Relaxed structures from a DFT study of Al(N(CH3)2)3 adsorbed on Al-terminated Ni2Al3(10-11)

They can include metastable forms and reference structures, such as a clean host or a free molecule. Learned potentials proposed many of the starting structures, and made any amorphous part.

A slab (Al97C6H18N3Ni48), relaxed in rev-vdW-DF2 with the first 80 atoms held:
172
Lattice="14.4624 0 0 -5.5086 13.3723 0 0 0 27.5" pbc="T T F"
Al 3.022 0.398 6
Al 11.372 2.069 6
Al 5.26 3.741 6
Al -0.852 5.412 6
Al 7.498 7.084 6
Al 1.386 8.755 6
Al 9.737 10.427 6
Al 3.625 12.099 6
Al 5.679 1.039 6.107
Al 8.526 1.554 6.054
Al -0.432 2.711 6.107
Al 2.414 3.226 6.054
Al 7.918 4.382 6.107
Al 10.764 4.897 6.054
Al 1.806 6.054 6.107
Al 4.652 6.569 6.054
Al 10.156 7.725 6.107
Al -1.46 8.24 6.054
Al 4.044 9.397 6.107
Al 6.891 9.912 6.054
Al -2.068 11.068 6.107
Al 0.779 11.583 6.054
Al 6.283 12.74 6.107
Al -5.333 13.255 6.054
Ni 1.365 1.507 7.418
Ni 9.716 3.178 7.418
Ni 3.604 4.85 7.418
Ni -2.508 6.521 7.418
Ni 5.842 8.193 7.418
Ni -0.27 9.864 7.418
Ni 8.081 11.536 7.418
Ni 1.969 13.207 7.418
Ni 10.133 0.478 7.528
Ni 4.022 2.149 7.528
Ni 12.372 3.821 7.528
Ni 6.26 5.492 7.528
Ni 0.148 7.164 7.528
Ni 8.498 8.835 7.528
Ni 2.386 10.507 7.528
Ni -3.725 12.178 7.528
Al 5.819 0.945 8.839
Al -0.292 2.617 8.839
Al 8.058 4.288 8.839
Al 1.946 5.96 8.839
Al 10.296 7.631 8.839
Al 4.184 9.303 8.839
Al -1.928 10.974 8.839
Al 6.423 12.646 8.839
Al 2.973 0.43 8.892
Al 8.477 1.587 8.946
Al 11.324 2.102 8.892
Al 2.365 3.258 8.946
Al 5.212 3.773 8.892
Al 10.716 4.929 8.946
Al -0.9 5.445 8.892
Al 4.604 6.601 8.946
Al 7.45 7.116 8.892
Al -1.508 8.273 8.946
Al 1.338 8.788 8.892
Al 6.843 9.944 8.946
Al 9.689 10.459 8.892
Al 0.73 11.616 8.946
Al 3.577 12.131 8.892
Al -5.381 13.287 8.946
Ni 10.275 0.383 10.257
Ni 4.163 2.054 10.257
Ni 12.514 3.726 10.257
Ni 6.402 5.397 10.257
Ni 0.29 7.069 10.257
Ni 8.64 8.74 10.257
Ni 2.529 10.412 10.257
Ni -3.583 12.083 10.257
Ni 12.932 1.025 10.366
Ni 6.82 2.696 10.366
Ni 0.708 4.368 10.366
Ni 9.058 6.04 10.366
Ni 2.946 7.711 10.366
Ni -3.166 9.383 10.366
Ni 5.185 11.054 10.366
Ni -0.927 12.726 10.366
Al 8.61 1.494 11.646
Al 2.492 3.168 11.642
Al 10.847 4.852 11.632
Al 4.74 6.525 11.646
Al -1.382 8.179 11.645
Al 0.86 11.529 11.649
Al -5.257 13.21 11.639
Al 5.795 0.958 11.711
Al -0.318 2.638 11.72
Al 8.035 4.309 11.719
Al 1.914 5.974 11.715
Al 4.176 9.316 11.706
Al 6.979 9.841 11.698
Al 9.641 10.52 11.711
Al -1.955 10.986 11.716
Al 6.389 12.661 11.727
Al 2.939 0.449 11.79
Al 11.292 2.126 11.774
Al 5.175 3.798 11.78
Al -0.935 5.467 11.78
Al 7.409 7.137 11.797
Al 10.243 7.669 11.763
Al 1.298 8.816 11.772
Al 3.541 12.151 11.78
Ni 13.108 0.91 13.191
Ni 6.995 2.579 13.188
Ni 0.894 4.242 13.212
Ni 9.265 5.926 13.207
Ni 3.096 7.6 13.161
Ni -2.981 9.235 13.21
Ni 5.365 10.93 13.238
Ni -0.757 12.607 13.211
Ni 1.279 1.554 13.29
Ni 9.64 3.215 13.258
Ni 3.521 4.911 13.27
Ni -2.59 6.574 13.287
Ni 5.77 8.285 13.289
Ni -0.35 9.928 13.269
Ni 7.965 11.57 13.271
Ni 1.876 13.267 13.282
Al 9.691 10.33 14.325
Al 8.768 1.39 14.441
Al 2.727 3.027 14.413
Al 11.063 4.68 14.383
Al 4.861 6.455 14.434
Al -1.189 8.069 14.424
Al 1.046 11.403 14.436
Al -5.066 13.026 14.401
Al 3.023 0.364 14.513
Al 5.58 1.122 14.459
Al 11.377 2.021 14.49
Al -0.514 2.757 14.474
Al 5.322 3.803 14.489
Al 7.908 4.402 14.483
Al -0.816 5.411 14.491
Al 1.758 6.096 14.485
Al 7.485 7.023 14.495
Al 1.393 8.739 14.487
Al 3.959 9.428 14.45
Al -2.18 11.105 14.454
Al 3.648 12.103 14.486
Al 6.245 12.772 14.5
Al 10.153 7.711 14.679
Al 7.084 9.784 14.715
N 10.104 7.728 16.711
N 7.198 9.689 16.732
Al 8.105 7.888 16.82
H 9.814 5.621 16.869
H 5.352 8.639 16.942
H -3.72 9.748 16.958
H 8.854 11.013 16.953
H 11.518 6.166 17.064
H -2.427 8.539 17.152
H 5.246 10.408 17.219
C 10.463 6.408 17.288
H 7.273 11.744 17.328
C -3.497 8.745 17.35
C 5.871 9.51 17.375
C 7.872 10.817 17.41
H 6.242 5.786 17.533
H 10.321 6.402 18.381
N 7.609 7.132 18.401
H 10.825 8.748 18.445
C 6.56 6.143 18.526
H 5.978 9.331 18.458
H 8.013 10.598 18.483
H 5.66 6.541 19.049
H 6.896 5.255 19.104
H 8.862 8.353 19.589
C 8.072 7.59 19.692
H 8.492 6.763 20.305
H 7.257 8.046 20.299

A slab (Al97C6H18N3Ni48), relaxed in rev-vdW-DF2 with the first 80 atoms held:
172
Lattice="14.4624 0 0 -5.5086 13.3723 0 0 0 27.5" pbc="T T F"
Al 3.022 0.398 6
Al 11.372 2.069 6
Al 5.26 3.741 6
Al -0.852 5.412 6
Al 7.498 7.084 6
Al 1.386 8.755 6
Al 9.737 10.427 6
Al 3.625 12.099 6
Al 5.679 1.039 6.107
Al 8.526 1.554 6.054
Al -0.432 2.711 6.107
Al 2.414 3.226 6.054
Al 7.918 4.382 6.107
Al 10.764 4.897 6.054
Al 1.806 6.054 6.107
Al 4.652 6.569 6.054
Al 10.156 7.725 6.107
Al -1.46 8.24 6.054
Al 4.044 9.397 6.107
Al 6.891 9.912 6.054
Al -2.068 11.068 6.107
Al 0.779 11.583 6.054
Al 6.283 12.74 6.107
Al -5.333 13.255 6.054
Ni 1.365 1.507 7.418
Ni 9.716 3.178 7.418
Ni 3.604 4.85 7.418
Ni -2.508 6.521 7.418
Ni 5.842 8.193 7.418
Ni -0.27 9.864 7.418
Ni 8.081 11.536 7.418
Ni 1.969 13.207 7.418
Ni 10.133 0.478 7.528
Ni 4.022 2.149 7.528
Ni 12.372 3.821 7.528
Ni 6.26 5.492 7.528
Ni 0.148 7.164 7.528
Ni 8.498 8.835 7.528
Ni 2.386 10.507 7.528
Ni -3.725 12.178 7.528
Al 5.819 0.945 8.839
Al -0.292 2.617 8.839
Al 8.058 4.288 8.839
Al 1.946 5.96 8.839
Al 10.296 7.631 8.839
Al 4.184 9.303 8.839
Al -1.928 10.974 8.839
Al 6.423 12.646 8.839
Al 2.973 0.43 8.892
Al 8.477 1.587 8.946
Al 11.324 2.102 8.892
Al 2.365 3.258 8.946
Al 5.212 3.773 8.892
Al 10.716 4.929 8.946
Al -0.9 5.445 8.892
Al 4.604 6.601 8.946
Al 7.45 7.116 8.892
Al -1.508 8.273 8.946
Al 1.338 8.788 8.892
Al 6.843 9.944 8.946
Al 9.689 10.459 8.892
Al 0.73 11.616 8.946
Al 3.577 12.131 8.892
Al -5.381 13.287 8.946
Ni 10.275 0.383 10.257
Ni 4.163 2.054 10.257
Ni 12.514 3.726 10.257
Ni 6.402 5.397 10.257
Ni 0.29 7.069 10.257
Ni 8.64 8.74 10.257
Ni 2.529 10.412 10.257
Ni -3.583 12.083 10.257
Ni 12.932 1.025 10.366
Ni 6.82 2.696 10.366
Ni 0.708 4.368 10.366
Ni 9.058 6.04 10.366
Ni 2.946 7.711 10.366
Ni -3.166 9.383 10.366
Ni 5.185 11.054 10.366
Ni -0.927 12.726 10.366
Al 2.505 3.164 11.641
Al 4.725 6.511 11.64
Al -5.252 13.21 11.64
Al 5.79 0.965 11.729
Al 8.608 1.505 11.651
Al -0.33 2.642 11.722
Al 8.05 4.301 11.714
Al 10.867 4.847 11.717
Al -0.954 5.481 11.72
Al 1.909 5.985 11.722
Al -1.374 8.165 11.717
Al 4.154 9.323 11.707
Al 6.969 9.86 11.652
Al -1.942 10.976 11.713
Al 0.856 11.526 11.651
Al 6.394 12.666 11.706
Al 2.94 0.445 11.779
Al 11.276 2.132 11.774
Al 5.185 3.798 11.779
Al 7.394 7.138 11.754
Al 10.248 7.664 11.77
Al 1.293 8.82 11.774
Al 9.647 10.504 11.753
Al 3.543 12.154 11.786
Ni 0.895 4.243 13.147
Ni 13.112 0.921 13.19
Ni 7.003 2.57 13.205
Ni 9.219 5.934 13.205
Ni 3.111 7.584 13.19
Ni -3.006 9.274 13.205
Ni 5.353 10.942 13.218
Ni -0.74 12.606 13.204
Ni 1.293 1.559 13.271
Ni 9.664 3.297 13.344
Ni 3.528 4.897 13.272
Ni -2.596 6.581 13.283
Ni 5.724 8.263 13.253
Ni -0.398 9.867 13.343
Ni 7.971 11.619 13.253
Ni 1.894 13.258 13.294
Al -0.845 5.405 14.347
Al 8.855 1.382 14.411
Al 2.642 3.073 14.447
Al 7.805 4.455 14.434
Al 4.921 6.39 14.42
Al 7.49 7.108 14.439
Al 3.906 9.448 14.449
Al 7.145 9.742 14.43
Al 9.713 10.427 14.437
Al -2.176 11.145 14.434
Al 1.062 11.347 14.412
Al 6.181 12.851 14.448
Al -5.066 13.075 14.42
Al 3.057 0.412 14.489
Al 5.641 1.065 14.5
Al 11.46 2.191 14.459
Al -0.44 2.76 14.497
Al 5.26 3.703 14.489
Al 1.755 6.044 14.495
Al 1.311 8.632 14.46
Al 3.639 12.088 14.507
Al 10.072 7.782 14.588
Al 10.902 4.91 14.764
Al -1.413 8.107 14.762
N 10.88 5.192 16.779
N -1.689 8.023 16.769
H 8.76 5.426 16.925
Al 10.937 7.2 16.903
H -2.724 9.889 16.91
H 9.35 3.742 17.139
H -1.554 4.606 17.101
H -0.37 6.377 17.103
H -0.946 9.994 17.145
C -1.847 9.385 17.347
H 11.72 3.335 17.432
C 9.563 4.806 17.354
C 11.91 4.421 17.516
C -0.595 7.366 17.524
H 0.334 7.962 17.468
H 8.75 8.891 17.616
H 9.552 4.957 18.445
H -2.003 9.332 18.437
N 10.23 7.687 18.508
H 11.902 4.689 18.587
H -0.871 7.258 18.587
C 9.124 8.616 18.615
H 9.413 9.555 19.137
H 8.272 8.184 19.185
H 11.579 6.607 19.726
C 10.73 7.304 19.809
H 9.953 6.803 20.428
H 11.082 8.179 20.401

A slab (Al97C6H18N3Ni48), relaxed in rev-vdW-DF2 with the first 80 atoms held:
172
Lattice="14.4624 0 0 -5.5086 13.3723 0 0 0 27.5" pbc="T T F"
Al 3.022 0.398 6
Al 11.372 2.069 6
Al 5.26 3.741 6
Al -0.852 5.412 6
Al 7.498 7.084 6
Al 1.386 8.755 6
Al 9.737 10.427 6
Al 3.625 12.099 6
Al 5.679 1.039 6.107
Al 8.526 1.554 6.054
Al -0.432 2.711 6.107
Al 2.414 3.226 6.054
Al 7.918 4.382 6.107
Al 10.764 4.897 6.054
Al 1.806 6.054 6.107
Al 4.652 6.569 6.054
Al 10.156 7.725 6.107
Al -1.46 8.24 6.054
Al 4.044 9.397 6.107
Al 6.891 9.912 6.054
Al -2.068 11.068 6.107
Al 0.779 11.583 6.054
Al 6.283 12.74 6.107
Al -5.333 13.255 6.054
Ni 1.365 1.507 7.418
Ni 9.716 3.178 7.418
Ni 3.604 4.85 7.418
Ni -2.508 6.521 7.418
Ni 5.842 8.193 7.418
Ni -0.27 9.864 7.418
Ni 8.081 11.536 7.418
Ni 1.969 13.207 7.418
Ni 10.133 0.478 7.528
Ni 4.022 2.149 7.528
Ni 12.372 3.821 7.528
Ni 6.26 5.492 7.528
Ni 0.148 7.164 7.528
Ni 8.498 8.835 7.528
Ni 2.386 10.507 7.528
Ni -3.725 12.178 7.528
Al 5.819 0.945 8.839
Al -0.292 2.617 8.839
Al 8.058 4.288 8.839
Al 1.946 5.96 8.839
Al 10.296 7.631 8.839
Al 4.184 9.303 8.839
Al -1.928 10.974 8.839
Al 6.423 12.646 8.839
Al 2.973 0.43 8.892
Al 8.477 1.587 8.946
Al 11.324 2.102 8.892
Al 2.365 3.258 8.946
Al 5.212 3.773 8.892
Al 10.716 4.929 8.946
Al -0.9 5.445 8.892
Al 4.604 6.601 8.946
Al 7.45 7.116 8.892
Al -1.508 8.273 8.946
Al 1.338 8.788 8.892
Al 6.843 9.944 8.946
Al 9.689 10.459 8.892
Al 0.73 11.616 8.946
Al 3.577 12.131 8.892
Al -5.381 13.287 8.946
Ni 10.275 0.383 10.257
Ni 4.163 2.054 10.257
Ni 12.514 3.726 10.257
Ni 6.402 5.397 10.257
Ni 0.29 7.069 10.257
Ni 8.64 8.74 10.257
Ni 2.529 10.412 10.257
Ni -3.583 12.083 10.257
Ni 12.932 1.025 10.366
Ni 6.82 2.696 10.366
Ni 0.708 4.368 10.366
Ni 9.058 6.04 10.366
Ni 2.946 7.711 10.366
Ni -3.166 9.383 10.366
Ni 5.185 11.054 10.366
Ni -0.927 12.726 10.366
Al 8.618 1.5 11.638
Al 10.843 4.844 11.646
Al 4.733 6.511 11.64
Al -1.373 8.182 11.645
Al 6.971 9.857 11.642
Al 0.854 11.529 11.645
Al 5.804 0.955 11.701
Al -0.296 2.614 11.717
Al 2.493 3.158 11.651
Al 8.039 4.313 11.71
Al 1.913 5.989 11.723
Al 10.259 7.65 11.719
Al 4.155 9.316 11.715
Al -1.966 11.006 11.731
Al 6.409 12.657 11.699
Al -5.228 13.195 11.708
Al 2.944 0.452 11.837
Al 11.29 2.129 11.779
Al 5.179 3.793 11.78
Al -0.945 5.466 11.77
Al 7.414 7.139 11.782
Al 1.307 8.812 11.773
Al 9.639 10.489 11.753
Al 3.543 12.153 11.774
Ni -3.002 9.279 13.143
Ni 13.085 0.922 13.201
Ni 7.012 2.592 13.161
Ni 0.871 4.275 13.161
Ni 9.235 5.929 13.218
Ni 3.13 7.584 13.206
Ni 5.344 10.928 13.181
Ni -0.766 12.616 13.242
Ni 9.627 3.246 13.277
Ni 3.527 4.905 13.26
Ni -2.594 6.583 13.272
Ni 5.755 8.246 13.278
Ni -0.343 9.905 13.263
Ni 8 11.612 13.274
Ni 1.901 13.252 13.254
Ni 1.276 1.488 13.412
Al 5.686 1.088 14.429
Al 8.782 1.379 14.424
Al -0.519 2.805 14.441
Al 2.623 3.091 14.411
Al 11.051 4.72 14.426
Al 4.95 6.362 14.42
Al 7.151 9.755 14.405
Al 9.77 10.445 14.439
Al 1.056 11.388 14.414
Al 6.173 12.787 14.431
Al 11.371 2.065 14.493
Al 5.25 3.679 14.499
Al 7.82 4.44 14.467
Al -0.808 5.459 14.48
Al 1.783 6.066 14.509
Al 7.535 7.105 14.5
Al 10.11 7.797 14.487
Al -1.263 8.109 14.456
Al 1.38 8.697 14.486
Al 3.959 9.441 14.471
Al -2.097 11.046 14.508
Al 3.636 12.081 14.494
Al 3.102 0.426 14.681
Al -5.331 13.16 14.698
N 3.228 0.223 16.742
Al -3.558 12.092 16.699
N 9.101 12.964 16.709
H -0.795 12.054 16.776
H 0.364 1.708 16.909
H 8.345 10.965 16.868
H 5.342 0.342 17.033
H 7.108 12.253 17.022
H 2.209 2.074 17.05
H -2.835 9.265 17.113
C -1.011 13.027 17.248
C 8.151 11.971 17.268
C -0.144 0.869 17.402
H 13.234 1.074 17.359
H 3.936 2.098 17.44
C 3.021 1.481 17.488
C -2.967 9.629 18.145
N -3.382 11.015 18.146
H -1.064 12.869 18.339
H 8.248 11.924 18.366
H 0.16 0.839 18.463
H 2.789 1.288 18.551
H 10.746 8.972 18.635
H -2.004 9.48 18.68
C -3.582 11.517 19.49
H -3.887 12.577 19.479
H -4.37 10.953 20.034
H -2.66 11.447 20.105

A slab (Al97C6H18N3Ni48), relaxed in rev-vdW-DF2 with the first 80 atoms held:
172
Lattice="14.4624 0 0 -5.5086 13.3723 0 0 0 27.5" pbc="T T F"
Al 3.022 0.398 6
Al 11.372 2.069 6
Al 5.26 3.741 6
Al -0.852 5.412 6
Al 7.498 7.084 6
Al 1.386 8.755 6
Al 9.737 10.427 6
Al 3.625 12.099 6
Al 5.679 1.039 6.108
Al 8.526 1.554 6.054
Al -0.432 2.711 6.108
Al 2.414 3.226 6.054
Al 7.918 4.382 6.108
Al 10.764 4.897 6.054
Al 1.806 6.054 6.108
Al 4.652 6.569 6.054
Al 10.156 7.725 6.108
Al -1.46 8.24 6.054
Al 4.044 9.397 6.108
Al 6.891 9.912 6.054
Al -2.068 11.068 6.108
Al 0.779 11.583 6.054
Al 6.283 12.74 6.108
Al -5.333 13.255 6.054
Ni 1.365 1.507 7.418
Ni 9.716 3.178 7.418
Ni 3.604 4.85 7.418
Ni -2.508 6.521 7.418
Ni 5.842 8.193 7.418
Ni -0.27 9.864 7.418
Ni 8.081 11.536 7.418
Ni 1.969 13.207 7.418
Ni 10.133 0.478 7.528
Ni 4.022 2.149 7.528
Ni 12.372 3.821 7.528
Ni 6.26 5.492 7.528
Ni 0.148 7.164 7.528
Ni 8.498 8.835 7.528
Ni 2.386 10.507 7.528
Ni -3.725 12.178 7.528
Al 5.819 0.945 8.839
Al -0.292 2.617 8.839
Al 8.058 4.288 8.839
Al 1.946 5.96 8.839
Al 10.296 7.631 8.839
Al 4.184 9.303 8.839
Al -1.928 10.974 8.839
Al 6.423 12.646 8.839
Al 2.973 0.43 8.892
Al 8.477 1.587 8.946
Al 11.324 2.102 8.892
Al 2.365 3.258 8.946
Al 5.212 3.773 8.892
Al 10.716 4.929 8.946
Al -0.9 5.445 8.892
Al 4.604 6.601 8.946
Al 7.45 7.116 8.892
Al -1.508 8.273 8.946
Al 1.338 8.788 8.892
Al 6.843 9.944 8.946
Al 9.689 10.459 8.892
Al 0.73 11.616 8.946
Al 3.577 12.131 8.892
Al -5.381 13.287 8.946
Ni 10.275 0.383 10.257
Ni 4.163 2.054 10.257
Ni 12.514 3.726 10.257
Ni 6.402 5.397 10.257
Ni 0.29 7.069 10.257
Ni 8.64 8.74 10.257
Ni 2.529 10.412 10.257
Ni -3.583 12.083 10.257
Ni 12.932 1.025 10.366
Ni 6.82 2.696 10.366
Ni 0.708 4.368 10.366
Ni 9.058 6.04 10.366
Ni 2.946 7.711 10.366
Ni -3.166 9.383 10.366
Ni 5.185 11.054 10.366
Ni -0.927 12.726 10.366
Al 2.504 3.169 11.631
Al 4.694 6.491 11.625
Al 7.316 7.206 11.622
Al 6.977 9.903 11.623
Al 0.854 11.533 11.636
Al -5.247 13.193 11.632
Al 5.79 0.971 11.732
Al 8.614 1.522 11.669
Al 11.279 2.159 11.74
Al -0.301 2.623 11.684
Al -0.971 5.465 11.739
Al 1.879 6.006 11.747
Al -1.397 8.171 11.671
Al 4.17 9.313 11.694
Al -1.964 10.992 11.732
Al 6.355 12.69 11.747
Al 2.936 0.455 11.778
Al 5.181 3.788 11.762
Al 8.047 4.373 11.83
Al 10.806 4.869 11.753
Al 10.215 7.61 11.828
Al 1.299 8.816 11.77
Al 9.663 10.482 11.762
Al 3.536 12.156 11.77
Ni 13.119 0.887 13.144
Ni 0.908 4.248 13.145
Ni 6.985 2.607 13.218
Ni 3.521 4.885 13.207
Ni 3.137 7.584 13.203
Ni 5.743 8.259 13.231
Ni -3.023 9.264 13.218
Ni 5.376 10.924 13.205
Ni 8.016 11.6 13.207
Ni -0.735 12.596 13.223
Ni 1.265 1.574 13.283
Ni -0.343 9.922 13.267
Ni 1.887 13.251 13.268
Ni 9.659 3.25 13.379
Ni -2.598 6.549 13.379
Ni 9.421 5.796 13.825
Al 7.51 7.066 14.251
Al 11.318 1.828 14.379
Al -0.623 2.84 14.379
Al 2.627 3.073 14.443
Al -0.646 5.56 14.375
Al 4.955 6.345 14.385
Al 3.917 9.48 14.434
Al 7.221 9.71 14.379
Al 1.155 11.33 14.394
Al -5.115 13.119 14.445
Al 3.031 0.389 14.482
Al 5.63 1.065 14.502
Al 8.692 1.413 14.458
Al 5.202 3.689 14.452
Al -1.272 8.145 14.464
Al 1.355 8.628 14.476
Al 9.764 10.506 14.454
Al -2.108 11.101 14.504
Al 3.729 12.171 14.477
Al 11.409 4.47 14.617
Al 1.906 6.012 14.571
Al 6.357 12.666 14.569
Al 7.755 4.346 14.718
Al 10.114 7.894 14.717
Al 9.642 5.647 16.266
N 11.221 4.607 16.714
H 10.401 2.639 16.844
N 8.013 4.615 16.776
H -1.78 6.159 16.823
N 9.945 7.55 16.777
H 6.781 6.364 16.878
H 7.844 7.965 16.852
H 8.589 2.561 16.978
H -2.409 7.859 17.01
H 12.095 2.779 17.322
H -1.21 4.558 17.302
C -2.073 5.247 17.35
C 11.114 3.285 17.364
H 5.998 4.877 17.412
C 6.955 5.428 17.422
C 8.763 8.19 17.406
H 8.878 9.288 17.391
H 6.957 2.946 17.537
C 7.994 3.32 17.5
C 11.11 8.09 17.519
H -3.434 9.19 17.56
H 10.82 3.378 18.425
H 12.195 5.482 18.412
H 8.366 3.419 18.534
H 7.222 5.657 18.47
H 8.65 7.859 18.454
H 11.156 7.706 18.553
